orthorhombic nickel monosilicide (NiSi) (space group Pnma, No. 62), suspended (010)-oriented film, 1.84 nm in thickness,, 11-atomic-layer-thick film / PBEsol on rescaled r²SCAN geometries / electronic density of states at the Fermi energy, N(E_F): 0.356 states/(eV atom)
cubic tantalum carbide (TaC) (space group Fm3̄m, No. 225), randomly distributed substitutional Ti on Ta sites, c = 12.0/100 per lattice site, or 24% relative to Ta sites only / r²SCAN on PBEsol geometries / electronic density of states at the Fermi energy, N(E_F): 0.28 states/(eV atom)
cubic titanium nitride (TiN) (space group Fm3̄m, No. 225), suspended (100)-oriented film, 0.64 nm in thickness,, 3 atomic layers thick, top surface covered by an ordered hydrogen overlayer at 5.6 atoms nm⁻² / r2SCAN (remark: the adsorbed layer is unstable against desorbing as molecules) / N(E_F) per atom of the conductor: 0.336 states/(eV atom)
NbAs (space group I41md), free-standing 1.77 nm thick (001) film, 12 atomic layers, unlike faces with the top one Nb-terminated / r2SCAN (remark: magnetic here, unlike the bulk, perhaps spuriously) / electronic density of states at the Fermi energy, N(E_F): 0.262 states/(eV atom)
tetragonal copper dialuminide (CuAl₂) (space group I4/mcm, No. 140), suspended (110)-oriented film, 0.99 nm in thickness,, 9 atomic planes, both surfaces truncated at the Al plane 1.35 Å above the next Al plane / r2SCAN / electronic density of states at the Fermi energy, N(E_F): 0.364 states/(eV atom)
amorphous solid Ru₈₀P₂₀, rapidly cooled from the liquid state / r²SCAN on PBEsol geometries (remark: a learned potential made the glass) / D(E_F): 0.83 states/(eV atom)
tetragonal molybdenum disilicide (MoSi₂) (space group I4/mmm, No. 139), suspended (101)-oriented film, 0.59 nm in thickness,, 6 atomic layers thick, terminated on each side by Si 0.99 Å above the next Mo plane before relaxation, ordered top-side Cl adsorption at 7.4×10¹⁴ atoms/cm² / r2SCAN / N(E_F) per atom of the conductor: 0.293 states/(eV atom)
cubic zirconium nitride (ZrN) (space group Fm3̄m, No. 225), randomly distributed substitutional H on N sites, c = 5.8/100 per lattice site, or 12% relative to N sites only / PBEsol / electronic density of states at the Fermi energy, N(E_F): 0.33 states/(eV atom)
cubic platinum (Pt) (space group Fm3̄m, No. 225), freestanding 0.93-nm-diameter nanowire oriented along the [111] direction, 31 atoms per unit cell / r²SCAN on rescaled PBEsol geometries / electronic density of states at the Fermi energy, N(E_F): 2.27 states/(eV atom)
orthorhombic NiAl₃ (space group Pnma, No. 62), antisite mixing between the sublattices, chemical long-range order 0.75 on a scale from 0 for random to 1 for ordered / LDA on PBEsol geometries / electronic density of states at the Fermi energy, N(E_F): 0.33 states/(eV atom) / E − E_perfect per atom: 0.115 eV atom⁻¹
NbP (space group I41md), free-standing 0.49 nm diameter [100] nanowire, 4 atoms per repeat, as Nb2P2 / RPBE on rescaled r²SCAN geometries / N(E_F) (with broadening, E_F within the gap): 0.0724 states/(eV atom)
TiSi2 (space group Fddd), free-standing 0.64 nm thick (001) film, with a the shortest axis and c the longest, 3 atomic layers / r2SCAN / electronic density of states at the Fermi energy, N(E_F): 0.650 states/(eV atom)
cubic molybdenum (Mo) (space group Im3̄m, No. 229), freestanding 1.01-nm-diameter nanowire oriented along the [100] direction, 16 atoms per unit cell / RPBE on rescaled r²SCAN geometries / electronic density of states at the Fermi energy, N(E_F): 1.14 states/(eV atom)
hexagonal tantalum nitride (TaN) (space group P6̄m2, No. 187), suspended (0001)-oriented film, 1.01 nm in thickness,, 7-atomic-layer slab with two Ta-terminated surfaces / r2SCAN (remark: magnetic here, unlike the bulk, perhaps spuriously; functionals differ widely on its moments; another spin state competes) / electronic density of states at the Fermi energy, N(E_F): 0.352 states/(eV atom)
Cu (space group Fm-3m), free-standing 1.02 nm diameter [110] nanowire, 18 atoms per repeat / r2SCAN / electronic density of states at the Fermi energy, N(E_F): 0.283 states/(eV atom)
tetragonal tantalum phosphide (TaP) (space group I4₁md, No. 109), freestanding 0.65-nm-diameter nanowire oriented along the [110] direction, 10-atom Ta₅P₅ repeat unit / RPBE on rescaled r²SCAN geometries (remark: partly reconstructed from the ideal cut) / electronic density of states at the Fermi energy, N(E_F): 0.521 states/(eV atom)
hexagonal niobium disilicide (NbSi₂) (space group P6₂22, No. 180), random distribution of interstitial oxygen, c = 3.2/100 per lattice site / LDA on PBEsol geometries / electronic density of states at the Fermi energy, N(E_F): 0.38 states/(eV atom)
Rh (space group Fm-3m), free-standing 0.66 nm thick (111) film, 3 atomic layers, with 8 F atoms/nm² adsorbed in an ordered layer on the top face / r2SCAN / N(E_F) per atom of the conductor: 1.38 states/(eV atom)
cubic silver (Ag) (space group Fm3̄m, No. 225), freestanding 0.87-nm-diameter nanowire oriented along the [100] direction, 14 atoms per unit cell / PBEsol + non-self-consistent spin-orbit coupling on rescaled r²SCAN geometries / electronic density of states at the Fermi energy, N(E_F): 0.454 states/(eV atom)
CaSi2 (space group R-3m), randomly placed Ca vacancies, 6.1 per 100 lattice sites, or 18% of the Ca sites / LDA on PBEsol geometries / electronic density of states at the Fermi energy, N(E_F): 0.22 states/(eV atom)
tetragonal titanium trialuminide (Al₃Ti) (space group I4/mmm, No. 139), Al lattice sites left vacant at random, DO22 structure, 6.2 defects/100 lattice sites = 8% of Al positions / r²SCAN on PBEsol geometries / electronic density of states at the Fermi energy, N(E_F): 0.55 states/(eV atom)
RuAl (space group Pm-3m), free-standing 2.32 nm thick (110) film, 11 atomic layers / RPBE on rescaled r²SCAN geometries (remark: functionals differ widely on its moments) / electronic density of states at the Fermi energy, N(E_F): 0.873 states/(eV atom)
hexagonal palladium silicide (Pd₂Si) (space group P6̄2m, No. 189), suspended (0001)-oriented film, 0.9 nm in thickness,, 5 atomic layers, both surfaces Pd/Si-terminated and cleaved 1.75 Å above the next Pd/Si layer / RPBE on rescaled r²SCAN geometries / electronic density of states at the Fermi energy, N(E_F): 0.199 states/(eV atom)
PtSi (space group Pnma), free-standing 1.12 nm thick (100) film, 16 atomic layers, both faces Si-terminated and cut 0.96 Å above the next Pt layer / r2SCAN / electronic density of states at the Fermi energy, N(E_F): 0.187 states/(eV atom)
cubic aluminum (Al) (space group Fm3̄m, No. 225), randomly distributed substitutional Si on Al sites, c = 5.8/100 per lattice site / LDA on PBEsol geometries / electronic density of states at the Fermi energy, N(E_F): 0.41 states/(eV atom)
tetragonal AlRe₂ (space group I4/mmm, No. 139), antisite mixing between the sublattices, chemical long-range order 0.74 on a scale from 0 for random to 1 for ordered / PBEsol (remark: a cell changed shape, which a film might not allow) / electronic density of states at the Fermi energy, N(E_F): 0.49 states/(eV atom) / E − E_perfect per atom: 0.139 eV atom⁻¹
orthorhombic ReAl₆ (space group Cmcm, No. 63), Re lattice sites left vacant at random, c = 6.1/100 per lattice site, or 43% relative to Re sites only / PBEsol (remark: the perfect host distorts too) / electronic density of states at the Fermi energy, N(E_F): 0.37 states/(eV atom)
Al3Sc (space group Pm-3m), free-standing 1.73 nm diameter [100] nanowire, 56 atoms per repeat, as Al42Sc14 / RPBE on rescaled r²SCAN geometries / electronic density of states at the Fermi energy, N(E_F): 0.278 states/(eV atom)
cubic tungsten (W) (space group Im3̄m, No. 229), freestanding 1.04-nm-diameter nanowire oriented along the [110] direction, 24 atoms per unit cell / RPBE on rescaled r²SCAN geometries / electronic density of states at the Fermi energy, N(E_F): 0.881 states/(eV atom)
orthorhombic AlZr (space group Cmcm, No. 63), Zr lattice sites left vacant at random, c = 6.2/100 per lattice site, or 12% relative to Zr sites only / LDA on PBEsol geometries (remark: many defects may have changed form on relaxing) / electronic density of states at the Fermi energy, N(E_F): 0.81 states/(eV atom)
Nb (space group Im-3m), free-standing 0.79 nm diameter [100] nanowire, 9 atoms per repeat / PBEsol + non-self-consistent spin-orbit coupling on rescaled r²SCAN geometries (remark: functionals differ widely on its moments; run without spin, though it may be magnetic) / electronic density of states at the Fermi energy, N(E_F): 2.65 states/(eV atom)
NiSi2 (space group Fm-3m), free-standing 1.55 nm thick (111) film, 15 atomic layers, both faces Si-terminated and cut 0.78 Å above the next Ni layer / PBEsol on rescaled r²SCAN geometries / electronic density of states at the Fermi energy, N(E_F): 0.301 states/(eV atom)